crystal  case  method  remark  result
bare molybdenum(110)  reaction Hf(NMe2)4 → Hf(NMe2)3* + NMe2* (Hf(NMe2)4 = tetrakis(dimethylamido)hafnium) at a full inhibitor layer of trimethoxy(propyl)silane (bound by Si(nPr)(OMe)3 → SiC5H13O2* + CH2O* + ½ H2; 2.0 per nm²), lateral cell area: 1.54 nm²  r²SCAN+rVV10  not checked against measurements; the inhibitors move aside, over an unknown barrier  reaction energy (from the separated reactants to the adsorbed products) -0.23 eV
bare ruthenium(0001)  reaction Ru(EtCp)2 → C14H17Ru* + H* (by C-H scission; Ru(EtCp)2 = bis(ethylcyclopentadienyl)ruthenium) at a full inhibitor layer of chlorotrimethylsilane (bound by SiMe3Cl → SiC3H8Cl* + ½ H2; 1.9 per nm²), less one molecule per cell,, lateral cell area: 1.57 nm²  r²SCAN+rVV10  not checked against measurements; the inhibitors move aside, over an unknown barrier; the reference layer relaxed to a lower form  reaction energy (from the separated reactants to the adsorbed products) -1.74 eV
clean C54-TiSi<sub>2</sub>(001) surface  reaction hexyne → C6H9* + H* (by C-H scission; hexyne = 3-hexyne), lateral cell area: 1.57 nm²  optB88-vdW//r²SCAN+rVV10  not checked against measurements; the slab has a lower form  reaction energy (from the separated reactants to the adsorbed products) -2.45 eV
*CH<sub>3</sub>NCH<sub>2</sub> → *CH<sub>3</sub>NCH + *H on Al<sub>3</sub>Ta(110) (Al-terminated)  -  rev-vdW-DF2  not checked against measurements  reaction energy (each species adsorbed separately) 0.60 eV
OH-terminated α-cristobalite SiO<sub>2</sub>(101), 4.9 single SiOH/nm²  reaction O-Ru(EtCp)* + H2O + H2O → O-Ru(OH)* + EtCpH + H2O (co-reactant's ligand exchange; following O-H* + Ru(EtCp)(dmpd) → O-Ru(EtCp)* + Hdmpd; the grafted Ru is bonded to one O and one OH of the surface; dmpd = 2,4-dimethylpentadienyl), 1.63 nm² slab cell  r²SCAN+rVV10  not checked against measurements; other bonds change too  reaction energy (from the separated reactants to the separated products) 2.35 eV
the reaction CH2C(C)NH2* → CHC(C)NH2* + H* on Co(0001)  -  RPBE//rev-vdW-DF2  not checked against measurements  reaction energy (each species adsorbed separately) -0.03 eV
hydrogenated amorphous silicon carbide (SiC:H) with 42% H (modelled as Si40C44H60)  reaction Si-Si + H2 → Si-H + H-Si of one molecule with one Si-Si bond, mean over 3 typical bonds  PBE0-D3(BJ) on r²SCAN+rVV10 geometries  the same calculation in r2SCAN+rVV10 missed its lab check on reaction energies; the glass is a bond-switching model  reaction energy (from the free gas and the empty glass, negative if favourable) 0.54 eV
loss of one H atom from adsorbed CNHC to the Ni(111) surface, leaving CNC* and H*  -  optB88-vdW//rev-vdW-DF2  not checked against measurements  reaction energy (each species adsorbed separately) -0.18 eV
bare Cu(111)  reaction C2H3O2* → CH3* + CO2 at a full inhibitor layer of acetic acid (bound by AcOH → C2H3O2* + ½ H2; 6.7 per nm²), 1.48 nm² cell  optB88-vdW//r²SCAN+rVV10  r2SCAN+rVV10 missed its lab check on layers' densities and losses; the gaseous product is hardly bound there  reaction energy (to the adsorbed products) 2.23 eV
reaction Ti(CH3CH(CH3)O)4* + H* → Ti(CH3CH(CH3)O)3* + CH3CH(CH3)OH* on N/Ti-terminated TiN(100)  -  optB88-vdW//rev-vdW-DF2  this method puts whole depositions too far uphill  reaction energy (each species adsorbed separately) 1.73 eV
dissociation of adsorbed CHNH to adsorbed CH and NH on Si-terminated TiSi(210) (lattice constants b < c < a)  -  optB88-vdW//rev-vdW-DF2  not checked against measurements  reaction energy (each species adsorbed separately) -0.88 eV
the reaction Ta(NH2)Br3* → TaBr3* + NH2* on N-terminated ε-TaN(10-11)  -  RPBE//rev-vdW-DF2  this method puts whole depositions too far uphill  reaction energy (each species adsorbed separately) -0.52 eV
amorphous InGaZnO<sub>4</sub> with a surface OH concentration of 6.9 per nm²  reaction O-H* + O-ZnEt* → (O)2Zn* + C2H6 (later ligand exchange; following O-H* + ZnEt2 → O-ZnEt* + C2H6; the grafted Zn is bonded to two O of the surface), 1.16 nm² slab cell  r²SCAN+rVV10  not checked against measurements; may be largely strain; one patch of a glass that a learned potential made  reaction energy (to the separated products) 1.23 eV; reaction energy (to the adsorbed products, before desorption) 0.81 eV; desorption energy of the gaseous product 0.42 eV
adsorbate-free Nb(110)  etch step CCl4(g) → CCl (on 4 Nb) + 3 Cl (each on 3 Nb) (CCl4 breaking its C-Cl bond), lateral cell area of 1.23 nm²  rev-vdW-DF2//r²SCAN+rVV10  not checked against measurements  reaction energy (from the separated reactants to the product) -10.40 eV
cleavage of cyclo[C(CH<sub>2</sub>CH<sub>3</sub>)(SiI<sub>2</sub>)CHCHCHCH]* into (EtCp)* and SiI<sub>2</sub>* on the Si-terminated (011) facet of IrSi (cell edges b < a < c)  -  RPBE//rev-vdW-DF2  not checked against measurements  reaction energy (each species adsorbed separately) -0.45 eV
loss of one H atom from adsorbed Ir(C<sub>2</sub>H<sub>5</sub>)F<sub>5</sub> to the Ir(111) surface, leaving Ir(C<sub>2</sub>H<sub>4</sub>)F<sub>5</sub>* and H*  -  optB88-vdW//rev-vdW-DF2  this method puts whole depositions too far uphill  reaction energy (each species adsorbed separately) -0.32 eV